We ran r2SCAN+rVV10 on a (001)-oriented SrRuO3/P4mm-PbTiO3/SrRuO3 heterostructure with SrO-terminated electrodes under short-circuit boundary conditions (17 cation planes thick, ending in TiO2, cubic perovskite SrRuO3 strained to fit the film, abrupt single-domain model, with Al in place of all the outermost cations at its top interface, polarized toward the top interface, at the interface that the polarization points toward) (remark: not checked against measurements) and found that its density of atomic contacts across the interface between film-side Al and electrode-side O is 6.6 per nm², its length of the shortest contact between aluminum in the film and oxygen in the electrode is 1.88 Å, its mean separation of film Al and electrode O atoms in contact across the interface is 1.88 Å, its density of atomic contacts across the interface between film-side O and electrode-side Sr is 26.6 per nm², its length of the shortest contact between oxygen in the film and strontium in the electrode is 2.69 Å and its mean separation of film O and electrode Sr atoms in contact across the interface is 2.69 Å.
We ran r2SCAN+rVV10 on a shorted capacitor of wurtzite AlN (0001) between SrO-ended SrNbO3(001) electrodes (8 cation planes thick, cubic perovskite SrNbO3 strained to fit the film, abrupt single-domain model, at the interface that the polarization points toward) (remark: not checked against measurements; the electrode is strained by up to 5.7%; an electrode reconstructed) and found that its density of atomic contacts across the interface between film-side Al and electrode-side O is 6.7 per nm², its length of the shortest contact between aluminum in the film and oxygen in the electrode is 1.74 Å, its mean separation of film Al and electrode O atoms in contact across the interface is 1.76 Å, its density of atomic contacts across the interface between film-side Al and electrode-side Sr is 20.0 per nm², its length of the shortest contact between aluminum in the film and strontium in the electrode is 3.10 Å and its mean separation of film Al and electrode Sr atoms in contact across the interface is 3.40 Å.